Simulation summary

When an In atom (with a share of the trapped electrons; neighbours O at 2.11, 2.12, 2.19 and 2.36 Å; nearest metal In at 3.07 Å; 1.75 Å from the defect) at an O vacancy (charge 0; the missing O was bonded to 3 In and 1 Ga; nearest metals In at 1.8 Å, In at 2.0 Å, In at 2.2 Å, Ga at 2.4 Å and Ga at 3.3 Å) in non-crystalline InGaZnO4 is calculated with DFT-r2SCAN (remark: a learned potential made the glass), the gain of s electrons in the atom's sphere (relative to the same atom without the defect) is 0.08.